DFT results

| Compound | Symmetry | System | Functional | Result | measured |
|---|---|---|---|---|---|
| rock-salt HfN | Fm-3m | - | DFT (PBE) | length of lattice vector a 4.544 Å | a = 4.526 Å (cubic) |
| Mg1 O4 Zn3 | P3m1 | Li dopant on a Mg site, 1/4 substitution | DFT (r2SCAN) | length of lattice vector a 3.235 Å; cell parameter along the c axis 10.37 Å; doped-site bond distance d_avg, averaged over the 4 nearest neighbours 1.982 Å; volume change per atom -1.019 % | - |
| Ge4 Si3 Sn3 | R3m | - | DFT (PBEsol) | length of lattice vector a 4.152 Å; cell parameter along the c axis 50.84 Å | - |
| cubic Laves phase ScIr2 | - | - | DFT (PBEsol) | length of lattice vector a 7.324 Å | a = 7.348 Å (C15) |
| Cr2 Si2 Th1 | I4/mmm | - | DFT (PBEsol) | length of lattice vector a 4.025 Å; cell parameter along the c axis 10.36 Å | a = 4.043, c = 10.577 Å (Cr2 Si2 Th1 type, X-ray diffraction) |
| Ta1 Te2 | P63mc | - | PBE+D3(BJ) | length of lattice vector a 3.639 Å; cell parameter along the c axis 26.52 Å; density ρ 9.526 g/cm³; mean nearest-neighbour distance 2.785 Å; average spacing between neighboring layers 6.631 Å | Ta1 Te2 (C2/m): density 9.4 g/cm³ |
| C1 Ge1 Si4 | P-1 | - | DFT (PBEsol) | length of lattice vector a 6.231 Å; b lattice parameter 6.235 Å; cell parameter along the c axis 6.248 Å; density ρ 3.270 g/cm³; mean nearest-neighbour distance 1.993 Å; smallest interatomic separation 1.910 Å | - |
| Mo4 S3 Te5 | P3m1 | Sb dopant on a Te site (site 1 of 5), 1/15 substitution | rev-vdW-DF2 | length of lattice vector a 3.396 Å; cell parameter along the c axis 26.52 Å; doped-site bond distance d_avg, averaged over the 3 nearest neighbours 2.785 Å; volume change per atom -0.421 % | - |
| Pt1 S2 Se2 Sn1 | Pm | - | PBE+D3(BJ) | length of lattice vector a 5.377 Å; b lattice parameter 3.720 Å; cell parameter along the c axis 6.402 Å | - |
| Ge2 Se3 Sn2 Te1 | Pm | - | rev-vdW-DF2 | length of lattice vector a 4.301 Å; b lattice parameter 4.163 Å; cell parameter along the c axis 11.99 Å; density ρ 5.852 g/cm³; mean nearest-neighbour distance 2.721 Å; angle between the a and c axes of the conventional cell 99.01 deg | - |
| C5 Si4 Sn1 | R3m | As dopant on a C site (site 2 of 5), 1/15 substitution | DFT (PBE) | length of lattice vector a 3.242 Å; cell parameter along the c axis 40.06 Å; doped-site bond distance d_avg, averaged over the 4 nearest neighbours 2.284 Å; volume change per atom 4.713 % | - |
| C1 Hf1 N2 Ti2 | Immm | Bi dopant on a Ti site, ε_biaxial = -0.8%, strain plane (100) in the ordered-cell basis, Bi doping level 10% | DFT (PBEsol) | length of lattice vector a 3.157 Å; b lattice parameter 4.355 Å; cell parameter along the c axis 9.097 Å; doped-site bond distance d_avg, averaged over the 6 nearest neighbours 2.322 Å; volume change per atom 2.491 % | - |
| Mg2CdZnTe4 | P1 | Al substituting for Zn (site 2 of 2), 1 in 4 | DFT (PBE) | length of lattice vector a 8.763 Å; b lattice parameter 8.770 Å; cell parameter along the c axis 9.136 Å; doped-site bond distance d_avg, averaged over the 4 nearest neighbours 2.743 Å; volume change per atom 0.928 % | - |
| Ta2WRu | P4/mmm | - | DFT (PBEsol) | length of lattice vector a 3.174 Å; cell parameter along the c axis 6.356 Å; density ρ 16.78 g/cm³; mean nearest-neighbour distance 2.748 Å; smallest interatomic separation 2.747 Å | - |
| W4SSe7 | Cm | - | r²SCAN+D3(BJ) | length of lattice vector a 11.38 Å; b lattice parameter 6.569 Å; cell parameter along the c axis 6.780 Å; density ρ 9.010 g/cm³; mean nearest-neighbour distance 2.487 Å; angle between the a and c axes of the conventional cell 106.2 deg | - |
| As3 Ga2 In1 | Imm2 | Ge dopant on an As site (next to 3 Ga and 1 In), 1/15 substitution | DFT (PBEsol) | length of lattice vector a 4.099 Å; b lattice parameter 12.32 Å; cell parameter along the c axis 5.845 Å; doped-site bond distance d_avg, averaged over the 4 nearest neighbours 2.475 Å; volume change per atom 0.037 % | - |